Within RPBE, diffusion of the pair of substitutional W and a vacancy on Al sites along the Σ5 (210)[001] symmetric tilt grain boundary in L12 Al3Sc (remark: not checked against measurements) is found to have an E_segr vs the same defect in bulk Al3Sc (<0 = bound) of -1.14 eV.